First-principles data

* AgAu(10-11) slab [P-3m1, No. 164], 9.6 Å film: r²SCAN surface energy 1.0 J/m2
* TlCO2H(001) slab [Pnna, No. 52], 5.8 Å film: r2SCAN+SOC (remark: doubtful: it includes the strain energy of another functional's geometry) surface energy 0.2 J/m2
* YbPt3 [Pm-3m], (111) surface, 9.3 Å film: HISS (remark: doubtful: it includes the strain energy of another functional's geometry) surface energy 1.3 J/m2
* roterbärite (BiCuPdSe3), (001) facet, 20.0 Å film: r2SCAN+D3(BJ)-ATM surface energy 0.4 J/m2
* CoLaSb2(101) slab [P4/nmm, No. 129], 4.0 Å film: PBEsol surface energy 0.8 J/m2
* AgAl6Cu2Ni(010) slab [Cm, No. 8], 4.1 Å film: HSE06 (remark: doubtful: it includes the strain energy of another functional's geometry) surface energy 1.2 J/m2
* KLi2SbSe4(100) slab [I-42m, No. 121], 10.5 Å film: PET-OMAD-S (machine-learned potential) surface energy 0.2 J/m2
* BPSi2(110) slab [I-42d, No. 122], 5.3 Å film: LDA (remark: doubtful: it includes the strain energy of another functional's geometry) surface energy 1.9 J/m2